Simulation summary

formula & space group & theory & mean atomic volume [Å3/atom] \\
\hline
K$_2$CoH$_6$ & I4/mmm, #139 & r²SCAN & 14.2 \\